At the r2SCAN meta-GGA level, Ag8Ga6Sn intermetallic (space group R-3, rhombohedral) shows a number of electrons in occupied 4d states per Ag atom of 9.8, an occupied Ag 4d band center relative to the Fermi level of -5.16 eV, a number of electrons in occupied 4s states per Ga atom of 1.3, an occupied Ga 4s band center relative to the Fermi level of -6.00 eV, a number of electrons in occupied 4p states per Ga atom of 2.2 and an occupied Ga 4p band center relative to the Fermi level of -3.65 eV.
At the r2SCAN meta-GGA level, the calcium gallium arsenide Ca5Ga2As (space group I4/mcm, tetragonal) shows a number of electrons in occupied 4s states per Ga atom of 1.5, an occupied Ga 4s band center relative to the Fermi level of -5.92 eV, a number of electrons in occupied 4p states per Ga atom of 3.3, an occupied Ga 4p band center relative to the Fermi level of -1.31 eV, a number of electrons in occupied 4s states per As atom of 1.8 and an occupied As 4s band center relative to the Fermi level of -10.51 eV.
At the r2SCAN meta-GGA level, the sodium lithium gallium fluoride Na2LiGaF6 (space group P2_1/c, monoclinic) shows a number of electrons in occupied 4s states per Ga atom of 0.4, a barycentre of the filled part of the Ga 4s band referenced to the valence band edge Ev of -4.44 eV, a number of electrons in occupied 4p states per Ga atom of 0.6, a barycentre of the filled part of the Ga 4p band referenced to the valence band edge Ev of -2.54 eV, a number of electrons in occupied 2p states per F atom of 5.7 and a barycentre of the filled part of the F 2p band referenced to the valence band edge Ev of -1.06 eV.
According to r2SCAN+rVV10, the barium lanthanum aluminum sulfide Ba2LaAlS5 (space group Cmc2_1, orthorhombic) has a number of electrons in occupied 3p states per S atom of 5.0 and a barycentre of the filled part of the S 3p band referenced to the valence band edge Ev of -1.34 eV.
According to r2SCAN+rVV10, C4H14Cl4HgN2 (space group P2_1/c, monoclinic) has a number of electrons in occupied 2p states per C atom of 3.0, a barycentre of the filled part of the C 2p band referenced to the valence band edge Ev of -4.89 eV, a number of electrons in occupied 3p states per Cl atom of 5.6 and a barycentre of the filled part of the Cl 3p band referenced to the valence band edge Ev of -1.64 eV.
According to r2SCAN meta-GGA, AlBH5NO9P2 (space group P2_1/c, monoclinic) has a number of electrons in occupied 2p states per B atom of 1.1, a barycentre of the filled part of the B 2p band referenced to the valence band edge Ev of -6.59 eV, a number of electrons in occupied 3p states per P atom of 1.1, a barycentre of the filled part of the P 3p band referenced to the valence band edge Ev of -5.40 eV, a number of electrons in occupied 2p states per O atom of 5.0 and a barycentre of the filled part of the O 2p band referenced to the valence band edge Ev of -3.10 eV.
According to r2SCAN+rVV10, K5SrTaP4 (space group Cc) has a number of electrons in occupied 3p states per K atom of 6.0, a barycentre of the filled part of the K 3p band referenced to the valence band edge Ev of -14.19 eV, a number of electrons in occupied 5d states per Ta atom of 3.9, a number of electrons in occupied 3p states per P atom of 4.5 and a barycentre of the filled part of the P 3p band referenced to the valence band edge Ev of -1.12 eV.
At the r2SCAN+rVV10 level, C6H6NO8PrS (space group P-1) shows a number of electrons in occupied 2p states per C atom of 2.7, a barycentre of the filled part of the C 2p band referenced to the valence band edge Ev of -5.10 eV, a number of electrons in occupied 2p states per O atom of 4.8, a barycentre of the filled part of the O 2p band referenced to the valence band edge Ev of -3.14 eV, a number of electrons in occupied 3p states per S atom of 1.2 and a barycentre of the filled part of the S 3p band referenced to the valence band edge Ev of -6.56 eV.
According to r2SCAN meta-GGA, Ca2Ag3GaSn4 intermetallic (space group P-4m2, tetragonal) has a number of electrons in occupied 5s states per Sn atom of 1.5, an occupied Sn 5s band center relative to the Fermi level of -7.57 eV, a number of electrons in occupied 5p states per Sn atom of 3.2 and an occupied Sn 5p band center relative to the Fermi level of -2.93 eV.
According to r2SCAN+rVV10, the francium silver chloride FrAg5Cl6 (space group C2/m, monoclinic) has a number of electrons in occupied 4d states per Ag atom of 9.9, a barycentre of the filled part of the Ag 4d band referenced to the valence band edge Ev of -2.36 eV, a number of electrons in occupied 3p states per Cl atom of 5.6 and a barycentre of the filled part of the Cl 3p band referenced to the valence band edge Ev of -3.15 eV.
At the r2SCAN+rVV10 level, BrCs2N3 (space group P4/mbm, tetragonal) shows a number of electrons in occupied 5p states per Cs atom of 6.0, a barycentre of the filled part of the Cs 5p band referenced to the valence band edge Ev of -7.21 eV, a number of electrons in occupied 2p states per N atom of 3.3, a barycentre of the filled part of the N 2p band referenced to the valence band edge Ev of -3.89 eV, a number of electrons in occupied 4p states per Br atom of 5.8 and a barycentre of the filled part of the Br 4p band referenced to the valence band edge Ev of -1.26 eV.
According to r2SCAN meta-GGA, the lanthanum yttrium fluoride LaYF6 (space group P4_2/m, tetragonal) has a number of electrons in occupied 2p states per F atom of 5.5 and a barycentre of the filled part of the F 2p band referenced to the valence band edge Ev of -1.14 eV.
According to r2SCAN meta-GGA, As2O8Zn3 (space group C2/c, monoclinic) has a number of electrons in occupied 2p states per O atom of 5.1 and a barycentre of the filled part of the O 2p band referenced to the valence band edge Ev of -2.54 eV.
At the r2SCAN meta-GGA level, the praseodymium ruthenium germanide Pr3Ru2Ge2 (space group Pbcm, orthorhombic) shows a number of electrons in occupied 4p states per Ge atom of 2.9 and an occupied Ge 4p band center relative to the Fermi level of -2.53 eV.
At the r2SCAN+rVV10 level, CaVSb3 (space group Pbcm) shows a number of electrons in occupied 3d states per V atom of 4.0, an occupied V 3d band center relative to the Fermi level of -1.61 eV, a number of electrons in occupied 5s states per Sb atom of 1.7, an occupied Sb 5s band center relative to the Fermi level of -9.34 eV, a number of electrons in occupied 5p states per Sb atom of 3.8 and an occupied Sb 5p band center relative to the Fermi level of -2.75 eV.
According to r2SCAN meta-GGA, TiVMoIr intermetallic (space group F-43m, cubic) has a number of electrons in occupied 3d states per Ti atom of 2.8, an occupied Ti 3d band center relative to the Fermi level of -2.63 eV, a number of electrons in occupied 3d states per V atom of 3.8, an occupied V 3d band center relative to the Fermi level of -2.47 eV, a number of electrons in occupied 4d states per Mo atom of 5.5 and an occupied Mo 4d band center relative to the Fermi level of -2.38 eV.